| compound | case | theory | remark | E_a(from adsorbed state, 250 °C) in the Arrhenius rate law [eV] | base-10 logarithm of the Arrhenius A factor for reaction from the adsorbed precursor state in s⁻¹ at 250 °C | log10 of the surface reaction rate constant relative to the adsorbed state, k in s⁻¹, T = 250 °C | log k_b (base 10, backward reaction, s⁻¹) at 250 °C | log10 of the fraction of impinging molecules that react at 250 °C |
|---|---|---|---|---|---|---|---|---|
| a-Al₂O₃ slab with 7.2 surface OH per nm² | reaction Mo(CO)6 → Mo(CO)5* + CO at a full inhibitor layer of butylamine (bound by BuNH2 + OH* → C4H10N* + H2O; 3.6 per nm²), less one molecule per cell,, 1.11 nm² periodic slab, gas held at 10 Pa | transition-state theory on r²SCAN+rVV10 | not checked against measurements; an unconfirmed saddle; one patch of a glass that a learned potential made; the slab has a lower form; with estimated vibrations | 1.08 | 12.4 | 2.0 | 12.3 | -9.2 |